First-principles data

compound, space group, theory, remark, mean altermagnetic splitting in HSE06 [eV]
Co2SnBr6, I4mm, HSE06, -, 0.030
Fe3 N5 Sr3, #2, a test of r²SCAN's magnetic order (no splitting calculated), not an altermagnet, 0.000
szmikite (MnSO4·H2O), -, a test of r²SCAN+U's magnetic order (no splitting calculated), -, 0.000
manganese tetrafluoroborate (Mn(BF4)2), #62, a test of r²SCAN+U's magnetic order (no splitting calculated), -, 0.000
O6 Sr3 V1, #36, a test of r²SCAN's magnetic order (no splitting calculated), not an altermagnet, 0.000
LaCuO3, R-3c, HSE06, -, 0.039
Cu1 K1 Mn1 S2, #119, a test of r²SCAN's magnetic order (no splitting calculated), -, 0.000
orthorhombic terbium orthochromite, -, HSE06, -, 0.023
AlRuO4, P2/c, a test of r²SCAN's magnetic order (no splitting calculated), not an altermagnet, 0.000
Ni2 O8 Te3, #15, a test of r²SCAN+U's magnetic order (no splitting calculated), -, 0.000
Fe2 Nd2 O3 Se2, #139, a test of r²SCAN's magnetic order (no splitting calculated), -, 0.000
Cu2 La1 O4, #15, a study of an altermagnet's splitting in HSE06 (with r²SCAN's k-mesh correction), from a coarse k-mesh, 0.035
As1 Ni3 O8 V1, #12, a test of r²SCAN+U's magnetic order (no splitting calculated), -, 0.000
Ag1 Cu1 F12 Ge1 K4, #109, HSE06, -, 0.147
copper(II) oxysulfate (Cu2O(SO4)), #141, HSE06, -, 0.094
Cu2 O3 Zn1, #119, a test of r²SCAN+U's magnetic order (no splitting calculated), not an altermagnet, 0.000